Q: What does r2SCAN meta-GGA give for an In atom (bonded to 5 O; 3.09 Å from the defect) at an O vacancy (charge 0; the missing O was bonded to 2 In and 1 Ga; nearest metals In at 1.9 Å, In at 1.9 Å, Ga at 3.0 Å, In at 3.1 Å and Ga at 3.5 Å) in amorphous InGaZnO4 (remark: not checked against measurements; a learned potential made the glass; with the core hole its sign may differ)?
A: The initial-state In 1s binding-energy shift (relative to its element's mean in the defect-free film) is 0.28 eV and the initial-state In 1s binding-energy shift (relative to the same atom without the defect) is 0.12 eV.